First-principles data

Q: What does rev-vdW-DF2 give for HCl adsorbed on Ni-terminated δ-Ni2Si(100) (axes b < a < c) precovered with 2.9 PF3 per nm² (1.05 nm² cell)?
A: The nearest surface Ni distance from adsorbate Cl is 2.31 angstrom and the Cl-H bond length of the adsorbed species is 1.30 angstrom.